Computed values

With HISS, we obtain for the (100) surface plane of PbKF₂Br (Cmcm) (8.9-Å-thick slab) a calculated bandgap energy of 5.44 eV. With HISS, we obtain for the (100) surface plane of CdK₂Cl₄ (C2/m) (5.7-Å-thick slab) a calculated bandgap energy of 5.70 eV. With GGA-PBEsol, we obtain for the (110) surface plane of In₂Ag₃Au₈ (Cmmm) (21.0-Å-thick slab) a calculated bandgap energy of 0.00 eV. With HSE, we obtain for MnCuSrTe₃ (P2₁/m) a calculated bandgap energy of 0.00 eV.